CaLuRh2 (space group Cmmm, orthorhombic); hybrid DFT (HSE06); D(E) averaged from about 0.4 eV below to about 0.4 eV above EF 0.255 states/eV per atom
InAl5 (space group P4/mmm); DFT (r2SCAN); lattice parameter a 2.939 angstrom; length of lattice vector c 12.22 angstrom; mass per unit volume 3.928 g/cm^3; average nearest-neighbor distance 2.825 angstrom
Sc2Ga3AlN6 (space group Cmmm); DFT (PBEsol); lowest q = 0 optical phonon frequency ν_opt (minus sign if imaginary) 124.2 1/cm
anatase (TiO2); DFT (r2SCAN); εs 46.8 [lab value: static permittivity 31 (anatase, average over directions)]